DFT results

We ran LAK on r2SCAN geometries on a Ga atom (bonded to 4 O at 1.81 to 1.86 Å) in amorphous InGaZnO4 (pristine structure from quench run 8) (remark: such values missed their lab check; a learned potential made the glass; the sign means little, as η is near 1) and found that its quadrupole coupling C_Q of ⁷¹Ga is -14.3 MHz.